{"formula": "Si0.75Ge0.25(001) with a pseudomorphic Si overlayer", "case": "interstitial H (charge -1; 7.7 Å into the Si0.75Ge0.25 from the interface; nearest its centre are H at 0.0 Å, Si at 1.7 Å and Si at 2.4 Å) in a stack", "xc": "PBEsol on HSE06 geometries", "remark": "atoms' shifts narrowly missed their lab check; one small model of the interface", "initial-state Ge 2p XPS shift produced by the defect at a single atomic site 4.3 Å from its center [eV]": -0.56, "defect-induced ΔEB(Si 2p) (initial state, averaged over 5 atoms 4.4 Å from the defect center) [eV]": -0.21}
{"formula": "relaxed Si0.25Ge0.75(001) capped with SiO2", "case": "Ge dangling bond (backed by two Ge and one Si) (charge 0; spin moment 1 μB; 0.5 Å into the Si0.25Ge0.75 from the interface; nearest its centre are Ge at 0.0 Å, Si at 2.5 Å and Ge at 2.5 Å) in a stack", "xc": "PBEsol on HSE06 geometries", "remark": "atoms' shifts narrowly missed their lab check; one small model of the interface; the alloy is an ordered stand-in", "initial-state Ge 2p XPS shift produced by the defect at a single atomic site 0.0 Å from its center [eV]": -0.03, "initial-state Si 2p XPS shift produced by the defect at a single atomic site 2.5 Å from its center [eV]": 0.01, "defect-induced ΔEB(Ge 2p) (initial state, averaged over 2 atoms 2.5 Å from the defect center) [eV]": -0.01, "initial-state O 1s XPS shift produced by the defect at a single atomic site 3.3 Å from its center [eV]": 0.02, "defect-induced ΔEB(O 1s) (initial state, averaged over 2 atoms 3.4 Å from the defect center) [eV]": 0.01, "initial-state O 1s XPS shift produced by the defect at a single atomic site 3.5 Å from its center [eV]": -0.03}